{"compound": "YMgIn", "space_group": "P-62m", "method": "DFT-r2SCAN", "resistivity at 300 K [μΩ cm]": 36}
{"compound": "Zr3ZnC", "space_group": "Cmcm", "method": "DFT-r2SCAN", "resistivity at 300 K [μΩ cm]": 61}
{"compound": "Ta4N5", "space_group": "I4/m", "method": "PBEsol with spin–orbit coupling", "resistivity at 300 K [μΩ cm]": 37}
{"compound": "Hf4CN3", "space_group": "Pm-3m", "method": "PBEsol with spin–orbit coupling", "resistivity at 300 K [μΩ cm]": 12}
{"compound": "MgZr3N", "space_group": "Pm-3m", "method": "DFT-r2SCAN", "resistivity at 300 K [μΩ cm]": 33}
{"compound": "Zr3Rh", "space_group": "Cmcm", "method": "DFT-r2SCAN", "resistivity at 300 K [μΩ cm]": 84, "measured": "Zr3Rh (amorphous): resistivity = 220 μΩ cm"}
{"compound": "Cu3Al", "space_group": "P63/mmc", "method": "DFT-r2SCAN", "resistivity at 300 K [μΩ cm]": 4}
{"compound": "Pt5InAs", "space_group": "P4/mmm", "method": "PBEsol with spin–orbit coupling", "resistivity at 300 K [μΩ cm]": 16}
{"compound": "TbOsGa3", "space_group": "Pm-3m", "method": "DFT-r2SCAN", "resistivity at 300 K [μΩ cm]": 46}
{"compound": "Y8C3NS4", "space_group": "R-3m", "method": "DFT-r2SCAN", "resistivity at 300 K [μΩ cm]": 24}
{"compound": "PdAl2", "space_group": "Fm-3m", "method": "DFT-r2SCAN", "resistivity at 300 K [μΩ cm]": 6}
{"compound": "Hf4AlC2S", "space_group": "P-6m2", "method": "PBEsol with spin–orbit coupling", "resistivity at 300 K [μΩ cm]": 21}
{"compound": "WP2", "space_group": "C2/m", "method": "PBEsol with spin–orbit coupling", "resistivity at 300 K [μΩ cm]": 50}
{"compound": "YPdIn", "space_group": "P-62m", "method": "DFT-r2SCAN", "resistivity at 300 K [μΩ cm]": 51}
{"compound": "Sr2Pd4ZnSi3", "space_group": "P-4m2", "method": "DFT-r2SCAN", "resistivity at 300 K [μΩ cm]": 40}
{"compound": "Ca3Ga5", "space_group": "Cmcm", "method": "DFT-r2SCAN", "resistivity at 300 K [μΩ cm]": 34}